Computed values

DFT (PBEsol) predicts that the band of the bend of OH bonded to Si (the highest in wavenumber of 3 such; one mode per cell) at the reacting site after the step O-H* + O-MoOCl3* → (O)2MoOCl2* + HCl (earlier: MoOCl4 binds at O-H and loses Cl as HCl) on SiO2 (amorphous, surface OH: 4.1 nm⁻²) (computational cell 1.5 nm² in area) (remark: such values missed their lab check in r2SCAN+rVV10; one small patch, and a learned potential made the glass; another conformer than in r2SCAN+rVV10; the product may have lower forms) has a harmonic wavenumber of 1085 cm-1. r2SCAN with semicore states gives an O atom (bonded to 2 In and 2 Zn at 1.99 to 2.27 Å) in a-InGaZnO (In:Ga:Zn = 5:1:6) (pristine structure from quench run 6) (remark: such values missed their lab check; a learned potential made the glass) a quadrupole coupling C_Q of ¹⁷O of 4.46 MHz. HSE06+rVV10 on r2SCAN+rVV10 geometries predicts that one Re atom on suspended single-layer 1H-WS2 with a vacancy cluster of one W plus its six nearest-neighbour S atoms (remark: the same calculation in r2SCAN+rVV10 missed its lab check; the empty opening is metastable) has a binding energy (at its deepest site, against the free atom, positive if bound) of 8.10 eV and an energy relative to an adatom on the pristine sheet (at its deepest site) of -7.27 eV. r2SCAN+rVV10 predicts that a free-standing (101)-oriented anatase TiO2 film (I41/amd, 6 cation layers thick) (2x1 cell, bare film, Ge-doped at 1 Ti sites, cell area 39 Å², dopants in the central layers) (remark: not checked against measurements; the k-mesh can miss a band edge) has an ionisation energy (mean of both faces) of 7.68 eV, an electron affinity (mean of both faces) of 5.00 eV and a calculated band gap (counting any surface states) of 2.68 eV. rev-vdW-DF2 gives the transition state for diffusion of B into the Rh(100) surface (1.7 B atoms/nm², between its most stable site on the surface and that up to 2.15 Å deep) a height of B above the clean surface's top atoms of -0.38 Å, a distance from B to the nearest Rh of 1.91 Å and a Bader charge of B of 0.40 e. binary-encounter-Bethe (BEB) theory on G0W0 levels//ωB97X-D3(BJ) gives gaseous MoCl5(OMe2) (name: pentachloro(dimethyl ether)molybdenum) (remark: not checked against measurements) a total electron-impact ionization cross section at 70 eV of 30.6 Å², a total electron-impact ionization cross section at 100 eV of 29.5 Å², a total electron-impact ionization cross section at 200 eV of 23.1 Å², a total electron-impact ionization cross section at 500 eV of 13.4 Å² and a total electron-impact ionization cross section at 1000 eV of 8.05 Å². HSE06 hybrid DFT gives As_Si + H near the HfO2/SiO2/Si0.75Ge0.25(001) interface, Si0.75Ge0.25 pseudomorphically strained to Si (3.1 Å beneath interface 1 in Si0.75Ge0.25, upper (001) Si0.75Ge0.25–SiO2 interface) (remark: one site in one model; not checked against measurements) a binding energy (positive if bound) relative to a free H atom (charge +1 before and after) of 0.83 eV. RPBE on rescaled PBEsol geometries predicts that the (553) facet of cubic titanium mononitride (space group Fm-3m) (stepped surface vicinal to Ti-ended (111), unreconstructed, PBEsol ground-state edge termination at mid-range μ, 3-fold coordinated Ti as least-coordinated atom, 0.67 more N atoms per period than bulk and terraces) (remark: not checked against measurements) has a work function of 4.07 eV. Experimentally, TiN (Fm-3m) has a work function of 3.75 eV. PBEsol + harmonic transition-state theory on rescaled r2SCAN geometries and vibrations predicts that I_i diffusion in cubic tungsten (space group Pm-3n) (p(I2) = 1 bar, dilute-solution approximation, compound formation neglected) (remark: not checked against measurements; the small cell strains the interstitial, raising its energy; the small cell strains the saddle, raising its energy) has a log10 of the permeability in atoms/(m s) (100 °C) of -144.8, a log10 of the permeability in atoms/(m s) (400 °C) of -72.7 and a log10 of the permeability in atoms/(m s) (800 °C) of -39.3. ωB97M-V without VV10//ωB97X-D3(BJ) gives gaseous Pt(CO)2(NCMe) (name: (acetonitrile)dicarbonylplatinum) (remark: not checked against measurements) a mean static electronic polarizability of 14.3 Å³. PBEsol ΔSCF on r2SCAN geometries predicts that a titanium-for-hafnium substitution next to an aluminum-for-hafnium substitution (Ti_Hf–Al_Hf) in HZO (space group Pc) (polar orthorhombic phase, Hf and Zr in alternate (001) planes, charge -1, atom: O with 1 Al at 2.01 Å, 2 Zr at 2.14 to 2.30 Å and 1 Ti at 2.26 Å, 2.0 Å from the defect) (remark: such values missed their lab check) has a core-level O 1s binding-energy shift (relative to the same site in the perfect crystal) of -0.57 eV and a core-level O 1s binding-energy shift (relative to the mean over O's sites in the perfect crystal) of -0.35 eV. r2SCAN meta-GGA gives a Ga atom (bonded to 5 O; 2.23 Å from the defect) at an O vacancy (charge +2; the missing O was bonded to 1 In and 2 Ga; nearest metals Ga at 2.1 Å, Ga at 2.2 Å, In at 2.9 Å, In at 3.3 Å and Ga at 3.4 Å) in amorphous indium-gallium oxide (1:2 In:Ga) (remark: not checked against measurements; a learned potential made the glass; without the cell's charged background, about 0.2 eV higher per unit of positive charge; with the core hole its sign may differ) an initial-state Ga 1s binding-energy shift (relative to its element's mean in the defect-free film) of 0.37 eV and an initial-state Ga 1s binding-energy shift (relative to the same atom without the defect) of 0.61 eV. rev-vdW-DF2 gives SiCH3* on Si-terminated RhSi(011) (MnP prototype, b < a < c) at a preadsorbed F coverage of 13.9 nm⁻² (slab area 1.58 × 10⁻¹⁴ cm² per cell) (remark: this method missed its lab check on clean surfaces; the surface itself rearranges; the layer rearranges into a lower form than its reference; an adsorbed state may be short-lived; the search may have missed a lower arrangement of the layer; may include a further rebuilding of the surface; the layer is metastable) a formation energy (against CH4(g), SiH4(g) and H2(g)) of -0.09 eV and a change in adsorption energy from the clean surface (positive if weaker) of 0.45 eV. optB88-vdW//rev-vdW-DF2 predicts that AlH3(N(CH3)3) adsorbed on Al/Co-terminated CoAl(110) precovered with 3.3 PF3 per nm² (0.91 nm² cell) (remark: the same calculation in rev-vdW-DF2 missed its lab check on clean surfaces) has an adsorption energy (negative if bound) of -3.37 eV. HSE06 hybrid DFT predicts that a sulfur-for-oxygen substitution next to an aluminum-for-hafnium substitution (S_O–Al_Hf) in monoclinic hafnia (space group P21/c) (lowest-energy structure taken separately for each charge) (remark: not checked against measurements) has a lowest principal value of the elastic dipole (positive if it expands the crystal) (charge +3, Fermi level at the valence band top) of -3.8 eV, a middle principal value of the elastic dipole (positive if it expands the crystal) (charge +3, Fermi level at the valence band top) of 11.0 eV and a highest principal value of the elastic dipole (positive if it expands the crystal) (charge +3, Fermi level at the valence band top) of 12.4 eV. PBE0-D3(BJ)/SMD//B3LYP-D4 gives the oxidation of the Ge–Ge bond in the germanium cluster model GeH2(GeH3)–GeH3 by HO2⁻ in aqueous solution (single-step oxidation in 1 M etchant, 4 extra water molecules treated explicitly) (remark: this method missed its lab check; the change with temperature is unreliable; ωB97M-V's barriers for Ge and SiGe are far above those from measured etch rates) a log10 of the Eyring rate per bond in s⁻¹ (80 °C, 1 mol/L of etchant) of -5.0.